Calculated properties

crystal  case  method  remark  result
a-InGaZnO (In:Ga:Zn = 1:1:4)  O vacancy holding one H (charge 0; as H on metal; the missing O was bonded to 1 Ga and 2 Zn; nearest metals Ga at 1.9 Å, Zn at 2.0 Å, Zn at 2.3 Å, In at 2.8 Å and Zn at 3.5 Å)  LAK on r²SCAN geometries  not checked against measurements; a learned potential made the glass; it may ionize in a larger cell; this form is never the stable one in HSE06  standard deviation of the complete electron paramagnetic resonance line shape from hyperfine coupling to indium, gallium and hydrogen nuclei 513.0 mT; standard deviation of the complete electron paramagnetic resonance line shape from hyperfine coupling to all indium, gallium and hydrogen nuclei but the single largest contributor 5.3 mT; fractional spin participation ratio in a supercell of approximately 160 atoms 0.033
a-InGaZnO (In:Ga:Zn = 2:1:2)  O vacancy holding one H (charge 0; with one electron trapped on metals)  HSE06 on r²SCAN geometries  not checked against measurements; a learned potential made the glass; such forms are almost never the stable ones; some sites may ionize in a larger cell; some sites have a separate and much higher structure than the next lower charge's  standard deviation σ of the entire electron paramagnetic resonance spectrum due to indium, gallium and hydrogen hyperfine splittings, mean of 12 sites 355.7 mT; SD of the complete ESR hyperfine pattern from In, Ga and H (minimum of 12 sites) 62.0 mT; rms width of the whole ESR spectrum from In, Ga and H hyperfine splittings (largest of 12 sites) 718.4 mT; 1σ scatter over 12 sites in the square root of the second central moment of the full ESR spectrum from In, Ga and H hyperfine splittings 235.9 mT
amorphous InGaO_x (In/Ga = 2/1)  O vacancy holding one H (charge 0; as H on metal; the missing O was bonded to 2 In and 2 Ga; nearest metals Ga at 1.9 Å, Ga at 2.1 Å, In at 2.2 Å, In at 2.6 Å and Ga at 3.4 Å)  DFT (r2SCAN)  not checked against measurements; a learned potential made the glass; the structure isn't a minimum in HSE06; it may ionize in a larger cell; this form is never the stable one in HSE06  standard deviation of the complete electron paramagnetic resonance line shape from hyperfine coupling to indium, gallium and hydrogen nuclei 475.6 mT; standard deviation of the complete electron paramagnetic resonance line shape from hyperfine coupling to all indium, gallium and hydrogen nuclei but the single largest contributor 37.4 mT; fractional spin participation ratio in a supercell of approximately 180 atoms 0.042
amorphous In-Ga-Zn oxide (In:Ga:Zn = 5:1:6)  O vacancy holding one H (charge 0; as H on metal; the missing O was bonded to 1 In, 1 Ga and 1 Zn; nearest metals Zn at 1.7 Å, Ga at 1.8 Å, In at 2.3 Å, Zn at 3.4 Å and Zn at 3.5 Å)  LAK on r²SCAN geometries  not checked against measurements; a learned potential made the glass; it may ionize in a larger cell; this form is never the stable one in HSE06  standard deviation of the complete electron paramagnetic resonance line shape from hyperfine coupling to indium, gallium and hydrogen nuclei 73.8 mT; standard deviation of the complete electron paramagnetic resonance line shape from hyperfine coupling to all indium, gallium and hydrogen nuclei but the single largest contributor 11.7 mT; fractional spin participation ratio in a supercell of approximately 160 atoms 0.043
a-InGaZnO (In:Ga:Zn = 1:3:2)  O vacancy (charge +1; the missing O was bonded to 3 Ga; nearest metals Ga at 2.1 Å, Ga at 2.5 Å, Ga at 2.6 Å, Zn at 2.7 Å and Ga at 3.5 Å)  LAK on r²SCAN geometries  not checked against measurements; a learned potential made the glass; this form is never the stable one in HSE06  standard deviation of the complete electron paramagnetic resonance line shape from hyperfine coupling to indium, gallium and hydrogen nuclei 82.2 mT; standard deviation of the complete electron paramagnetic resonance line shape from hyperfine coupling to all indium, gallium and hydrogen nuclei but the single largest contributor 19.3 mT; fractional spin participation ratio in a supercell of approximately 170 atoms 0.043
a-InGaZnO (In:Ga:Zn = 1:4:1)  O vacancy holding one H (charge 0; as H on metal; the missing O was bonded to 1 In and 2 Ga; nearest metals Ga at 1.7 Å, In at 2.2 Å, Ga at 2.9 Å, Ga at 3.2 Å and Ga at 3.6 Å)  LAK on r²SCAN geometries  not checked against measurements; a learned potential made the glass; it may ionize in a larger cell; this form is never the stable one in HSE06  standard deviation of the complete electron paramagnetic resonance line shape from hyperfine coupling to indium, gallium and hydrogen nuclei 133.0 mT; standard deviation of the complete electron paramagnetic resonance line shape from hyperfine coupling to all indium, gallium and hydrogen nuclei but the single largest contributor 13.7 mT; fractional spin participation ratio in a supercell of approximately 170 atoms 0.032
a-InGaZnO (In:Ga:Zn = 1:3:6)  O vacancy holding one H (charge 0; as H on metal; the missing O was bonded to 3 In and 1 Zn; nearest metals Zn at 2.3 Å, In at 2.3 Å, In at 2.3 Å, In at 2.6 Å and In at 3.0 Å)  HSE06 on r²SCAN geometries  not checked against measurements; a learned potential made the glass; it may ionize in a larger cell; this form is never the stable one in HSE06  standard deviation of the complete electron paramagnetic resonance line shape from hyperfine coupling to indium, gallium and hydrogen nuclei 564.2 mT; standard deviation of the complete electron paramagnetic resonance line shape from hyperfine coupling to all indium, gallium and hydrogen nuclei but the single largest contributor 46.1 mT; fractional spin participation ratio in a supercell of approximately 150 atoms 0.045
amorphous InGaO_x (In/Ga = 1/5)  O vacancy holding one H (charge 0; as H on metal; the missing O was bonded to 3 Ga; nearest metals Ga at 2.1 Å, Ga at 2.3 Å, Ga at 2.5 Å, Ga at 3.2 Å and In at 3.4 Å)  HSE06 on r²SCAN geometries  not checked against measurements; a learned potential made the glass; this form is never the stable one in HSE06  standard deviation of the complete electron paramagnetic resonance line shape from hyperfine coupling to indium, gallium and hydrogen nuclei 110.6 mT; standard deviation of the complete electron paramagnetic resonance line shape from hyperfine coupling to all indium, gallium and hydrogen nuclei but the single largest contributor 12.7 mT; fractional spin participation ratio in a supercell of approximately 180 atoms 0.028
amorphous In-Zn oxide (In:Zn = 2:1)  O vacancy holding one H (charge 0; with one electron trapped on metals)  HSE06 on r²SCAN geometries  not checked against measurements; a learned potential made the glass; such forms are almost never the stable ones; most sites may ionize in a larger cell; some sites aren't minima in HSE06; some sites ionize in HSE06; some sites have a separate and much higher structure than the next lower charge's  standard deviation σ of the entire electron paramagnetic resonance spectrum due to indium, gallium and hydrogen hyperfine splittings, mean of 11 sites 319.9 mT; SD of the complete ESR hyperfine pattern from In, Ga and H (minimum of 11 sites) 175.7 mT; rms width of the whole ESR spectrum from In, Ga and H hyperfine splittings (largest of 11 sites) 531.7 mT; 1σ scatter over 11 sites in the square root of the second central moment of the full ESR spectrum from In, Ga and H hyperfine splittings 117.1 mT
a-InGaZnO (In:Ga:Zn = 2:3:1)  O vacancy holding one H (charge 0; as H on metal; the missing O was bonded to 2 In and 2 Ga; nearest metals Ga at 2.0 Å, In at 2.1 Å, Ga at 2.2 Å, In at 2.2 Å and Zn at 3.4 Å)  HSE06 on r²SCAN geometries  not checked against measurements; a learned potential made the glass; it may ionize in a larger cell; this form is never the stable one in HSE06  standard deviation of the complete electron paramagnetic resonance line shape from hyperfine coupling to indium, gallium and hydrogen nuclei 426.7 mT; standard deviation of the complete electron paramagnetic resonance line shape from hyperfine coupling to all indium, gallium and hydrogen nuclei but the single largest contributor 85.2 mT; fractional spin participation ratio in a supercell of approximately 170 atoms 0.038
amorphous Ga-Zn oxide (Ga:Zn = 5:1)  O vacancy holding one H (charge 0; as H on metal; the missing O was bonded to 2 Ga and 1 Zn; nearest metals Ga at 1.6 Å, Ga at 1.9 Å, Zn at 2.3 Å, Ga at 3.0 Å and Ga at 3.3 Å)  DFT (r2SCAN)  not checked against measurements; a learned potential made the glass; this form is never the stable one in HSE06  standard deviation of the complete electron paramagnetic resonance line shape from hyperfine coupling to indium, gallium and hydrogen nuclei 60.6 mT; standard deviation of the complete electron paramagnetic resonance line shape from hyperfine coupling to all indium, gallium and hydrogen nuclei but the single largest contributor 23.4 mT; fractional spin participation ratio in a supercell of approximately 170 atoms 0.049